At the HSE06 on r²SCAN geometries level, a Ga atom (bonded to 4 O; 3.83 Å from the defect) at interstitial H (charge -1; as a hydroxyl; nearest metals Zn at 2.5 Å, Zn at 2.6 Å, In at 2.6 Å, In at 2.8 Å and Ga at 2.9 Å) in amorphous InGaZnO4 (remark: such values missed their lab check; a learned potential made the glass; metals trap two of the electrons, and in HSE06 such forms are almost never as stable as charge +1; includes a lasting rearrangement of the glass) shows a ⁷¹Ga QCC (C_Q) of -17.4 MHz.